DFT results

Compound & Symmetry & System & Method & Remark & Theoretical band gap [eV] \\
\hline
Ca$_{2}$OsH$_{6}$ & Fm$\bar{3}$m & -1% biaxial strain in the (110) plane & HSE06 & - & 4.07 \\
TiHf$_{2}$VSi$_{4}$ & Pmmm & - & PBE & - & 0.00 \\
WMoSe$_{2}$Te$_{2}$ & P3m1 & - & PBE & - & 0.60 \\
KSrNbTaO6 & F-43m & on the lattice of KSrNbBiO6 & revTPSS & - & 0.00 \\
LuGaPAs & Pmm2 & - & PBEsol & doubtful: the gap is so narrow that the bands may be crossed or inverted & 0.11 \\
Sn$_{2}$GePb$_{5}$ & Pmm2 & - & r²SCAN & - & 0.00 \\
tin(II) oxide & - & freestanding sheet & LDA & - & 2.93 \\
In$_{3}$B$_{4}$P$_{7}$ & Cm & at 2 GPa & r2SCANh & - & 0.60 \\